formula; symmetry; system; theory; remark; result
Sn2Ge4Se2TeS3; Cm; -; optB86b-vdW; doubtful: it includes the strain energy of another functional's geometry; enthalpy of formation -0.35 eV/atom
Zr6Sn2O; Fm-3m, #225; -; GGA-PBEsol; doubtful: the cell is unstable against strain in DFT; "elastic tensor component C11 91.12 GPa; elastic tensor component C12 147.3 GPa; elastic tensor component C44 45.50 GPa"
NaBaAgSnS4; I-4, #82; at 1 GPa; GGA-PBEsol; -; static relative permittivity 12.1
NaCa2CsCl6; R3, #146; -; GGA-PBEsol; without LO-TO splitting; maximum zone-center phonon frequency (no LO-TO splitting) 262 cm⁻¹